Calculations on an In atom (neighbours O at 2.07, 2.12, 2.15, 2.16 and 2.44 Å; H at 2.07 Å; nearest metal Zn at 3.00 Å; 2.07 Å from the defect) at an O vacancy with one H 2.3 Å away (charge 0; as H on metal; the missing O was bonded to 2 In and 1 Ga; the metals nearest to the vacant site are Ga at 1.7 Å, In at 1.8 Å, In at 2.5 Å, Ga at 2.9 Å and Zn at 3.1 Å) in a-In–Ga–Zn–O with cation ratio In:Ga:Zn = 2:3:1 with HSE06 on r2SCAN geometries (remark: not checked against measurements; a learned potential made the glass; this method's Ga and In couplings were 30 to 70% too small in two measured radicals; the isotropic part lacks core polarization; this form is never the stable one in HSE06) yield a Fermi contact term for ¹¹⁵In of 332 MHz, a ¹¹⁵In hyperfine coupling tensor principal component (smallest in magnitude) of 305 MHz, a principal hyperfine parameter Aii of ¹¹⁵In (second largest in magnitude) of 307 MHz and a ¹¹⁵In HFCC (largest-magnitude principal component) of 384 MHz.
Calculations on an In atom (neighbours O at 2.11, 2.13, 2.19 and 2.23 Å; nearest metal Ga at 3.12 Å; 2.22 Å from the defect) with the most spin in its sphere at an O vacancy with one H 3.1 Å away (charge 0; as H on metal; the missing O was bonded to 1 In, 1 Ga and 2 Zn; the metals nearest to the vacant site are Zn at 1.9 Å, In at 2.2 Å, In at 2.4 Å, Ga at 2.7 Å and Ga at 3.4 Å) in a-In–Ga–Zn–O with cation ratio In:Ga:Zn = 4:2:3 with r2SCAN (remark: not checked against measurements; a learned potential made the glass; it may ionize in a larger cell; this method's Ga and In couplings were 30 to 70% too small in two measured radicals; the isotropic part lacks core polarization; this form is never the stable one in HSE06) yield a Fermi contact term for ¹¹⁵In of 3147 MHz, a ¹¹⁵In hyperfine coupling tensor principal component (smallest in magnitude) of 3080 MHz, a principal hyperfine parameter Aii of ¹¹⁵In (second largest in magnitude) of 3085 MHz and a ¹¹⁵In HFCC (largest-magnitude principal component) of 3274 MHz.
With LAK on r2SCAN geometries, we obtain for an In atom (neighbours O at 2.08, 2.08, 2.21, 2.24, 2.32 and 2.45 Å; nearest metal Zn at 2.96 Å; 7.18 Å from the defect) at an O vacancy holding one H (charge 0; as H on metal; the missing O was bonded to 2 Ga and 1 Zn; nearest metals Ga at 1.5 Å, Zn at 2.0 Å, In at 3.0 Å, Zn at 3.2 Å and Zn at 3.3 Å) in a-In–Ga–Zn–O with cation ratio In:Ga:Zn = 1:1:2 (remark: not checked against measurements; a learned potential made the glass; the isotropic part lacks core polarization; this form is never the stable one in HSE06) a Fermi contact term for ¹¹⁵In of 54.7 MHz, a ¹¹⁵In hyperfine coupling tensor principal component (smallest in magnitude) of 52.5 MHz, a principal hyperfine parameter Aii of ¹¹⁵In (second largest in magnitude) of 52.6 MHz and a ¹¹⁵In HFCC (largest-magnitude principal component) of 58.8 MHz.
With LAK on r2SCAN geometries, we obtain for an In atom (neighbours O at 2.05, 2.10, 2.15 and 2.20 Å; H at 2.01 Å; nearest metal Zn at 2.97 Å; 2.01 Å from the defect) at an O vacancy holding one H (charge 0; as H on metal; the missing O was bonded to 1 In and 2 Zn; nearest metals Zn at 1.5 Å, Zn at 2.2 Å, In at 2.3 Å, Ga at 3.0 Å and Zn at 3.4 Å) in low-density amorphous InGaZnO4 (5.53 g/cm³) (remark: not checked against measurements; a learned potential made the glass; it may ionize in a larger cell; the isotropic part lacks core polarization; this form is never the stable one in HSE06) a Fermi contact term for ¹¹⁵In of 560 MHz, a ¹¹⁵In hyperfine coupling tensor principal component (smallest in magnitude) of 530 MHz, a principal hyperfine parameter Aii of ¹¹⁵In (second largest in magnitude) of 533 MHz and a ¹¹⁵In HFCC (largest-magnitude principal component) of 616 MHz.
With LAK on r2SCAN geometries, we obtain for an In atom (neighbours O at 2.07, 2.12, 2.15 and 2.20 Å; nearest metal Ga at 2.94 Å; 1.98 Å from the defect) with the most spin in its sphere at an O vacancy with one H 2.8 Å away (charge 0; as H on metal; the missing O was bonded to 1 In, 1 Ga and 2 Zn; the metals nearest to the vacant site are Ga at 2.0 Å, In at 2.0 Å, Zn at 2.2 Å, Zn at 2.5 Å and In at 3.6 Å) in a-In–Ga–Zn–O with cation ratio In:Ga:Zn = 3:2:1 (remark: not checked against measurements; a learned potential made the glass; it may ionize in a larger cell; the isotropic part lacks core polarization; this form is never the stable one in HSE06) a Fermi contact term for ¹¹⁵In of 2007 MHz, a ¹¹⁵In hyperfine coupling tensor principal component (smallest in magnitude) of 1946 MHz, a principal hyperfine parameter Aii of ¹¹⁵In (second largest in magnitude) of 1951 MHz and a ¹¹⁵In HFCC (largest-magnitude principal component) of 2125 MHz.
Calculations on an In atom (neighbours O at 2.07, 2.09, 2.16, 2.20 and 2.38 Å; nearest metal Ga at 3.03 Å; 4.32 Å from the defect) at an O vacancy holding one H (charge 0; as H on metal; the missing O was bonded to 1 In and 2 Ga; nearest metals Ga at 1.7 Å, Ga at 2.1 Å, In at 3.0 Å, Ga at 3.2 Å and Ga at 3.3 Å) in a-In–Ga–Zn–O with cation ratio In:Ga:Zn = 1:4:1 with LAK on r2SCAN geometries (remark: not checked against measurements; a learned potential made the glass; it may ionize in a larger cell; the isotropic part lacks core polarization; this form is never the stable one in HSE06) yield a Fermi contact term for ¹¹⁵In of 86.0 MHz, a ¹¹⁵In hyperfine coupling tensor principal component (smallest in magnitude) of 83.0 MHz, a principal hyperfine parameter Aii of ¹¹⁵In (second largest in magnitude) of 86.0 MHz and a ¹¹⁵In HFCC (largest-magnitude principal component) of 89.0 MHz.
Calculations on an In atom (neighbours O at 2.04, 2.05, 2.08 and 2.13 Å; nearest metal Ga at 3.12 Å; 5.6 Å from the defect) at an O vacancy (charge +1; the missing O was bonded to 1 In and 2 Ga; nearest metals Ga at 2.0 Å, In at 2.0 Å, Ga at 2.5 Å, Ga at 3.0 Å and Ga at 3.4 Å) in a-In-Ga-O (cation ratio In:Ga = 1:2) with r2SCAN (remark: not checked against measurements; a learned potential made the glass; this method's Ga and In couplings were 30 to 70% too small in two measured radicals; the isotropic part lacks core polarization; this form is never the stable one in HSE06) yield a Fermi contact term for ¹¹⁵In of 89.4 MHz, a ¹¹⁵In hyperfine coupling tensor principal component (smallest in magnitude) of 87.8 MHz, a principal hyperfine parameter Aii of ¹¹⁵In (second largest in magnitude) of 88.2 MHz and a ¹¹⁵In HFCC (largest-magnitude principal component) of 92.4 MHz.
Calculations on an In atom (neighbours O at 2.02, 2.10 and 2.30 Å; H at 1.90 Å; nearest metal In at 3.06 Å; 1.77 Å from the defect) at an O vacancy holding one H (charge 0; as H on metal; the missing O was bonded to 3 In; nearest metals In at 1.8 Å, In at 2.3 Å, In at 2.3 Å, Zn at 3.1 Å and In at 3.5 Å) in a-In-Zn-O (cation ratio In:Zn = 2:1) with HSE06 on r2SCAN geometries (remark: not checked against measurements; a learned potential made the glass; it may ionize in a larger cell; this method's Ga and In couplings were 30 to 70% too small in two measured radicals; the isotropic part lacks core polarization; this form is never the stable one in HSE06) yield a Fermi contact term for ¹¹⁵In of 789 MHz, a ¹¹⁵In hyperfine coupling tensor principal component (smallest in magnitude) of 721 MHz, a principal hyperfine parameter Aii of ¹¹⁵In (second largest in magnitude) of 731 MHz and a ¹¹⁵In HFCC (largest-magnitude principal component) of 915 MHz.
Calculations on the metal with the most spin at an O vacancy holding one H (charge 0; with one electron trapped on metals) in a-In–Ga–Zn–O with cation ratio In:Ga:Zn = 4:1:1 with HSE06 on r2SCAN geometries (remark: not checked against measurements; a learned potential made the glass; this method's Ga and In couplings were 30 to 70% too small in two measured radicals; the isotropic part lacks core polarization; such forms are almost never the stable ones; most sites may ionize in a larger cell; some sites aren't minima in HSE06) yield an A_iso for ¹¹⁵In (mean, 5 In sites) of 3039 MHz, a ¹¹⁵In isotropic hyperfine constant A_iso (lowest of the 5 sites at which that atom is In) of 1728 MHz, a highest ¹¹⁵In Fermi contact hyperfine coupling over 5 sites where the metal in question is In of 4863 MHz and a scatter (1σ) of the isotropic ¹¹⁵In hyperfine coupling over 5 sites where that is In of 1316 MHz.
Calculations on an In atom (neighbours O at 2.15, 2.15, 2.16, 2.27 and 2.32 Å; nearest metal Ga at 3.07 Å; 2.19 Å from the defect) with the most spin in its sphere at an O vacancy with one H 2.0 Å away (charge 0; as H on metal; the missing O was bonded to 2 In and 2 Zn; the metals nearest to the vacant site are In at 2.1 Å, In at 2.2 Å, Zn at 2.2 Å, Zn at 2.4 Å and Zn at 3.4 Å) in amorphous In-Ga-Zn oxide (In:Ga:Zn = 2:1:1) with LAK on r2SCAN geometries (remark: not checked against measurements; a learned potential made the glass; it may ionize in a larger cell; the isotropic part lacks core polarization; this form is never the stable one in HSE06) yield a Fermi contact term for ¹¹⁵In of 2092 MHz, a ¹¹⁵In hyperfine coupling tensor principal component (smallest in magnitude) of 2042 MHz, a principal hyperfine parameter Aii of ¹¹⁵In (second largest in magnitude) of 2043 MHz and a ¹¹⁵In HFCC (largest-magnitude principal component) of 2190 MHz.
Calculations on an In atom (neighbours O at 2.06, 2.10, 2.16 and 2.16 Å; nearest metal In at 3.18 Å; 2.01 Å from the defect) at an O vacancy (charge +1; the missing O was bonded to 2 In and 1 Ga; nearest metals In at 2.0 Å, Ga at 2.0 Å, In at 2.0 Å, In at 3.5 Å and In at 3.9 Å) in a-In-Ga-O (cation ratio In:Ga = 2:1) with r2SCAN (remark: not checked against measurements; a learned potential made the glass; the structure isn't a minimum in HSE06; it may ionize in a larger cell; this method's Ga and In couplings were 30 to 70% too small in two measured radicals; the isotropic part lacks core polarization; this form is never the stable one in HSE06) yield a Fermi contact term for ¹¹⁵In of 1628 MHz, a ¹¹⁵In hyperfine coupling tensor principal component (smallest in magnitude) of 1590 MHz, a principal hyperfine parameter Aii of ¹¹⁵In (second largest in magnitude) of 1593 MHz and a ¹¹⁵In HFCC (largest-magnitude principal component) of 1703 MHz.
With r2SCAN, we obtain for an In atom (neighbours O at 2.09, 2.09, 2.16 and 2.24 Å; H at 2.23 Å; nearest metal Ga at 2.83 Å; 2.1 Å from the defect) at an O vacancy with one H 3.0 Å away (charge 0; as H on metal; the missing O was bonded to 2 In, 1 Ga and 1 Zn; the metals nearest to the vacant site are In at 2.0 Å, In at 2.1 Å, In at 2.5 Å, Zn at 2.6 Å and Ga at 3.2 Å) in a-In–Ga–Zn–O with cation ratio In:Ga:Zn = 3:1:1 (remark: not checked against measurements; a learned potential made the glass; this method's Ga and In couplings were 30 to 70% too small in two measured radicals; the isotropic part lacks core polarization; this form is never the stable one in HSE06) a Fermi contact term for ¹¹⁵In of 1328 MHz, a ¹¹⁵In hyperfine coupling tensor principal component (smallest in magnitude) of 1283 MHz, a principal hyperfine parameter Aii of ¹¹⁵In (second largest in magnitude) of 1286 MHz and a ¹¹⁵In HFCC (largest-magnitude principal component) of 1415 MHz.
Calculations on an In atom (neighbours O at 2.10, 2.15, 2.18, 2.18, 2.21 and 2.42 Å; nearest metal Ga at 2.98 Å; 3.75 Å from the defect) at an O vacancy holding one H (charge 0; as H on metal; the missing O was bonded to 3 Ga; nearest metals Ga at 2.1 Å, Ga at 2.3 Å, Ga at 2.5 Å, Ga at 3.2 Å and In at 3.4 Å) in a-In-Ga-O (cation ratio In:Ga = 1:5) with HSE06 on r2SCAN geometries (remark: not checked against measurements; a learned potential made the glass; this method's Ga and In couplings were 30 to 70% too small in two measured radicals; the isotropic part lacks core polarization; this form is never the stable one in HSE06) yield a Fermi contact term for ¹¹⁵In of 63.9 MHz, a ¹¹⁵In hyperfine coupling tensor principal component (smallest in magnitude) of 63.0 MHz, a principal hyperfine parameter Aii of ¹¹⁵In (second largest in magnitude) of 63.4 MHz and a ¹¹⁵In HFCC (largest-magnitude principal component) of 65.4 MHz.
Calculations on an In atom (neighbours O at 2.04, 2.05, 2.24, 2.28 and 2.56 Å; H at 1.97 Å; nearest metal Zn at 3.03 Å; 1.97 Å from the defect) at an O vacancy holding one H (charge 0; as H on metal; the missing O was bonded to 1 In, 2 Ga and 1 Zn; nearest metals Ga at 1.8 Å, In at 1.9 Å, Zn at 2.6 Å, Ga at 2.6 Å and In at 3.6 Å) in a-In–Ga–Zn–O with cation ratio In:Ga:Zn = 1:2:1 with LAK on r2SCAN geometries (remark: not checked against measurements; a learned potential made the glass; the isotropic part lacks core polarization; this form is never the stable one in HSE06) yield a Fermi contact term for ¹¹⁵In of 75.1 MHz, a ¹¹⁵In hyperfine coupling tensor principal component (smallest in magnitude) of 63.0 MHz, a principal hyperfine parameter Aii of ¹¹⁵In (second largest in magnitude) of 64.8 MHz and a ¹¹⁵In HFCC (largest-magnitude principal component) of 97.6 MHz.
Calculations on the metal with the most spin at an O vacancy holding one H (charge 0; with one electron trapped on metals) in a-In–Ga–Zn–O with cation ratio In:Ga:Zn = 2:1:2 with r2SCAN (remark: not checked against measurements; a learned potential made the glass; this method's Ga and In couplings were 30 to 70% too small in two measured radicals; the isotropic part lacks core polarization; such forms are almost never the stable ones; some sites may ionize in a larger cell; some sites have a separate and much higher structure than the next lower charge's) yield an A_iso for ¹¹⁵In (mean, 8 In sites) of 4352 MHz, a ¹¹⁵In isotropic hyperfine constant A_iso (lowest of the 8 sites at which that atom is In) of 1930 MHz, a highest ¹¹⁵In Fermi contact hyperfine coupling over 8 sites where the metal in question is In of 6523 MHz, a scatter (1σ) of the isotropic ¹¹⁵In hyperfine coupling over 8 sites where that is In of 1801 MHz, an isotropic ¹¹⁵In hyperfine constant averaged over the 3 sites coordinated by 3 O of 5221 MHz and an isotropic ¹¹⁵In hyperfine constant averaged over the 5 sites coordinated by 4 O of 3830 MHz.
With LAK on r2SCAN geometries, we obtain for an In atom (neighbours O at 2.10, 2.13, 2.17, 2.20 and 2.22 Å; nearest metal Zn at 2.99 Å; 2.16 Å from the defect) at an O vacancy with one H 2.7 Å away (charge 0; as H on metal; the missing O was bonded to 1 In and 3 Zn; the metals nearest to the vacant site are Zn at 1.9 Å, Zn at 2.0 Å, In at 2.2 Å, Zn at 2.2 Å and Zn at 3.1 Å) in a-In–Ga–Zn–O with cation ratio In:Ga:Zn = 5:1:6 (remark: not checked against measurements; a learned potential made the glass; it may ionize in a larger cell; the isotropic part lacks core polarization; this form is never the stable one in HSE06) a Fermi contact term for ¹¹⁵In of 116 MHz, a ¹¹⁵In hyperfine coupling tensor principal component (smallest in magnitude) of 110 MHz, a principal hyperfine parameter Aii of ¹¹⁵In (second largest in magnitude) of 111 MHz and a ¹¹⁵In HFCC (largest-magnitude principal component) of 127 MHz.
Calculations on an In atom (neighbours O at 2.07, 2.13, 2.15, 2.16 and 2.36 Å; nearest metal Zn at 3.03 Å; 4.94 Å from the defect) at an O vacancy (charge +1; the missing O was bonded to 4 Zn; nearest metals Zn at 1.8 Å, Zn at 2.1 Å, Zn at 3.1 Å, Zn at 3.2 Å and In at 3.4 Å) in a-In–Ga–Zn–O with cation ratio In:Ga:Zn = 1:1:4 with HSE06 on r2SCAN geometries (remark: not checked against measurements; a learned potential made the glass; it may ionize in a larger cell; this method's Ga and In couplings were 30 to 70% too small in two measured radicals; the isotropic part lacks core polarization; this form is never the stable one in HSE06) yield a Fermi contact term for ¹¹⁵In of 106 MHz, a ¹¹⁵In hyperfine coupling tensor principal component (smallest in magnitude) of 104 MHz, a principal hyperfine parameter Aii of ¹¹⁵In (second largest in magnitude) of 105 MHz and a ¹¹⁵In HFCC (largest-magnitude principal component) of 109 MHz.
With LAK on r2SCAN geometries, we obtain for an In atom (neighbours O at 2.09, 2.09, 2.16, 2.24, 2.24 and 2.29 Å; nearest metal Ga at 3.02 Å; 4.97 Å from the defect) at an O vacancy with one H 2.3 Å away (charge 0; as H on metal; the missing O was bonded to 1 Ga and 2 Zn; the metals nearest to the vacant site are Ga at 1.7 Å, Zn at 1.8 Å, Zn at 2.2 Å, Zn at 2.6 Å and Ga at 3.2 Å) in a-In–Ga–Zn–O with cation ratio In:Ga:Zn = 1:3:6 (remark: not checked against measurements; a learned potential made the glass; the isotropic part lacks core polarization; this form is never the stable one in HSE06) a Fermi contact term for ¹¹⁵In of 85.0 MHz, a ¹¹⁵In hyperfine coupling tensor principal component (smallest in magnitude) of 82.0 MHz, a principal hyperfine parameter Aii of ¹¹⁵In (second largest in magnitude) of 82.0 MHz and a ¹¹⁵In HFCC (largest-magnitude principal component) of 90.0 MHz.
Calculations on an In atom (neighbours O at 2.04, 2.09, 2.14, 2.23 and 2.26 Å; nearest metal Zn at 3.03 Å; 3.67 Å from the defect) at an O vacancy with one H 2.4 Å away (charge 0; as H on metal; the missing O was bonded to 2 In and 1 Zn; the metals nearest to the vacant site are In at 1.8 Å, Zn at 1.8 Å, In at 2.4 Å, In at 3.1 Å and Zn at 3.7 Å) in a-In-Zn-O (cation ratio In:Zn = 1:2) with LAK on r2SCAN geometries (remark: not checked against measurements; a learned potential made the glass; the isotropic part lacks core polarization; this form is never the stable one in HSE06) yield a Fermi contact term for ¹¹⁵In of 17.4 MHz, a ¹¹⁵In hyperfine coupling tensor principal component (smallest in magnitude) of 15.7 MHz, a principal hyperfine parameter Aii of ¹¹⁵In (second largest in magnitude) of 16.4 MHz and a ¹¹⁵In HFCC (largest-magnitude principal component) of 20.2 MHz.
Calculations on an In atom (neighbours O at 2.18, 2.18, 2.19, 2.19, 2.21 and 2.27 Å; nearest metal Zn at 3.11 Å; 6.16 Å from the defect) at an O vacancy holding one H (charge 0; as H on metal; the missing O was bonded to 1 In and 3 Zn; nearest metals Zn at 1.9 Å, Zn at 2.2 Å, Zn at 2.2 Å, In at 2.7 Å and Zn at 3.1 Å) in a-In-Zn-O (cation ratio In:Zn = 1:5) with HSE06 on r2SCAN geometries (remark: not checked against measurements; a learned potential made the glass; it may ionize in a larger cell; this method's Ga and In couplings were 30 to 70% too small in two measured radicals; the isotropic part lacks core polarization; this form is never the stable one in HSE06) yield a Fermi contact term for ¹¹⁵In of 64.0 MHz, a ¹¹⁵In hyperfine coupling tensor principal component (smallest in magnitude) of 62.5 MHz, a principal hyperfine parameter Aii of ¹¹⁵In (second largest in magnitude) of 62.7 MHz and a ¹¹⁵In HFCC (largest-magnitude principal component) of 66.8 MHz.